Simulation summary

When an O atom (bonded to 4 In; 3.18 Å from the defect) at interstitial H (charge +1; as a hydroxyl; nearest metals In at 2.5 Å, In at 2.6 Å, In at 2.8 Å, In at 2.9 Å and In at 2.9 Å) in amorphous In-Ga oxide (In:Ga = 3:1) is calculated with LAK on r2SCAN geometries (remark: such values missed their lab check; a learned potential made the glass), the quadrupole coupling C_Q of ¹⁷O is -2.36 MHz.